DFT results

When the intermediate in the aqueous cleavage of the Si-Si bond of SiF3-Si(SiH3)2GeH3 (a cluster model of SiGe) by water (3 further explicit waters, in pure water, associative path; at this point: adduct) is calculated with ωB97M-V/SMD//B3LYP-D4, the Si-Si Wiberg bond order (bond to the leaving group) is 0.85, the intrinsic atomic orbital charge on the central Si is 1.69 e, the intrinsic atomic orbital charge on the leaving Si is -0.24 e and the Si-O Wiberg bond order (new bond) is 0.66.
We ran ωB97M-V/SMD//B3LYP-D4 on the transition state in the aqueous oxidation of the Si-Si bond of Si(SiH3)F2-SiH3 (a cluster model of silicon) by H2O2 (no further explicit waters, etchant at 1 mol/L, one-step oxidation; at this point: 2 Si-O bonds form, Si-Si breaks, O-O breaks and H transfer) (remark: a closed shell was kept, though an open one is lower; probably too high, as this functional overestimates saddles with a long O-O bond) and found that its Si-Si Wiberg bond order (bond to the leaving group) is 0.66, its intrinsic atomic orbital charge on the central Si is 1.32 e, its intrinsic atomic orbital charge on the leaving Si is 0.38 e and its Si-O Wiberg bond order (forming bond) is 0.44.